Task: estimate the r2SCAN+rVV10 result for LaSbTe (P4/nmm, tetragonal) (element: La).
Answer: Vzz(La) 2.60 10²¹ V/m², field-gradient asymmetry (Vxx − Vyy)/Vzz at the La nucleus 0.00, ¹³⁹La quadrupolar coupling constant 12.93 MHz and highest nuclear quadrupole resonance frequency of lanthanum-139 2.77 MHz

Task: estimate the r2SCAN+rVV10 result for La3Sn (Pm-3m, cubic).
Answer: Vzz(La) 14.50 10²¹ V/m², field-gradient asymmetry (Vxx − Vyy)/Vzz at the La nucleus 0.00 and highest nuclear quadrupole resonance frequency of lanthanum-139 15.48 MHz

Task: estimate the r2SCAN+rVV10 result for La3YSnSe3 (Pm-3m) (element: La).
Answer: Vzz(La) -11.26 10²¹ V/m², field-gradient asymmetry (Vxx − Vyy)/Vzz at the La nucleus 0.00, ¹³⁹La quadrupolar coupling constant 56.10 MHz and highest nuclear quadrupole resonance frequency of lanthanum-139 12.02 MHz

Q: What does r2SCAN+rVV10 give for CaLa3Si8 (P-4m2)?
A: The Vzz(La) is -1.93 10²¹ V/m², the field-gradient asymmetry (Vxx − Vyy)/Vzz at the La nucleus is 0.00, the highest nuclear quadrupole resonance frequency of lanthanum-139 is 2.06 MHz and the ¹³⁹La quadrupolar coupling constant is 9.64 MHz.

Q: What does r2SCAN+rVV10 give for LaTe2 (P4/nmm) (element: La)?
A: The Vzz(La) is -2.07 10²¹ V/m², the field-gradient asymmetry (Vxx − Vyy)/Vzz at the La nucleus is 0.00, the ¹³⁹La quadrupolar coupling constant is 10.31 MHz and the highest nuclear quadrupole resonance frequency of lanthanum-139 is 2.21 MHz.